crystal & symmetry & system & functional & effective mass of electrons [m_0] \\
\hline
α-SnSe & Pnma & +4.5% shear deformation between [100] and [001] & r2SCAN+rVV10 & 0.22 \\